Simulation summary

Calculations on the Ga2Mn2Si(0001) surface (P-3m1) (10.0 Å thick layer) with PBEsol yield a total magnetic moment per atom of 0.77 μB per atom.

Calculations on the As_{Se} defect in InCu2SeS2 (Cc) (on 1 of 6 sublattice sites) with HSE06 yield an electronic density of states near the Fermi level (within about 0.4 eV) of 0.344 states/eV per atom.

Calculations on a 2D form of ThSrBr6 (Pmma) (number of layers: 1) with HSE06+D3(BJ) yield a m_e* of 1.42 mₑ.

Calculations on RuAsSe (P21) with r2SCAN+rVV10 yield a volume per atom of 17.6 Å³/atom.

With r2SCAN, we obtain for the MoW4Ta(010) surface (P2_1/m) (8.9 Å thick layer) a surface energy γ of 3.35 J/m2.

Calculations on Zn2HgSe3 (Cc) with DSH yield a calculated largest spacing between adjacent energy levels near the Fermi level of 1.824 eV and a calculated occupied-unoccupied gap of 1.824 eV.

Calculations on the V_{Ni}^0 defect (site 1 of 2) in Ni2PtMo (Pnma) (32-atom supercell, elemental reference states) with PET-OMat-S (machine-learned potential) yield a defect formation energy of 1.62 eV.

Calculations on the V_{Cu}^0 defect (site 2 of 2) in AlCu3S4 (I-42m) (40 atoms/cell) with PBEsol yield an electronic density of states near the Fermi level (within about 0.4 eV) of 0.632 states/eV per atom.

Calculations on a neutral H interstitial in Ti5Ru4Al (P4/mmm) (40-atom cell, from the pure elements) with r2SCAN+D3(BJ) (remark: doubtful: it includes the strain energy of another functional's geometry) yield a defect formation energy of 0.25 eV.

With PBEsol, we obtain for the Cl_{Te} defect in RuLa3Te (C2/m) (on 1 of 6 sublattice sites) an electronic density of states near the Fermi level (within about 0.4 eV) of 0.774 states/eV per atom.

With HSE06, we obtain for the As_{In}^0 defect in Ga3InAs4 (Pmm2) (32 atoms/cell) a calculated largest spacing between adjacent energy levels near the Fermi level of 0.508 eV and a calculated occupied-unoccupied gap of 0.508 eV. Measurements on In0.25Ga0.75As (alloy, F-43m) find a band gap of 1.18 eV (film, strained on GaAs, optical measurement).

Calculations on Sn substituting for Ge in Sc4Ge3 (I-43d) (16.7% Sn) with SCAN+rVV10 yield an electronic density of states near the Fermi level (within about 0.4 eV) of 0.479 states/eV per atom.

With r2SCAN, we obtain for the ZnCo2Sc3(101) surface (P4/mmm) (8.9 Å thick layer) (remark: doubtful: it includes the strain energy of another functional's geometry) a surface energy γ of 2.05 J/m2.

With HSE06, we obtain for the Pt5Ru3(110) surface (P4/mmm) (7.7 Å thick layer) (remark: doubtful) an electronic density of states near the Fermi level (within about 0.2 eV) of 0.898 states/eV per atom.

With PBEsol, we obtain for the W_{Ti} defect in RhTiAs (P31m) (on 1 of 9 sublattice sites) an electronic density of states near the Fermi level (within about 0.4 eV) of 0.669 states/eV per atom.

Calculations on the P_{Se}^0 defect (site 6 of 6) in TlYP2Se6 (P2_1) (40 atoms/cell) with r2SCAN yield a calculated largest spacing between adjacent energy levels near the Fermi level of 1.805 eV and a calculated occupied-unoccupied gap of 0.000 eV.